Computed values

compound; system; method; remark; electron work function [eV]
tungsten disilicide; crystal surface cut parallel to the (3 3 -2) plane, C11b structure, unreconstructed, vicinal to (110), second lowest-energy edge termination in PBEsol at midway chemical potentials, whose least coordinated atom is Si with 5 neighbours, stoichiometric; RPBE on rescaled PBEsol geometries; not checked against measurements; 4.3